DFT results

glassy HfAl2O5, reaction Hf-O + NH3 → Hf-NH2 + H-O of one molecule with one Hf-O bond, at one 3.89 Å bond chosen for a low-lying TS, where the attacked Hf has 6 O neighbors and the leaving O has 1 Al and 2 Hf, at 64°, 67° and 134° to the bond; transition-state theory on r2SCAN+rVV10 (remark: not checked against measurements; a learned potential made the glass; other bonds change too; may be several orders of magnitude too high; the search is unsure in glasses with a metal; the attacked bond doesn't fully break; a higher saddle may lie on the way; counted from a lower form of the glass; no tunnelling or back reaction); log₁₀ k_eff (effective rate per bond in s⁻¹, equilibrium with 1 bar gas, 25 °C): 6.6